DFT results

TbYbS3 in No. 63 / r2SCAN meta-GGA / net moment without the 4f moments of Tb: 0.00 μB per formula unit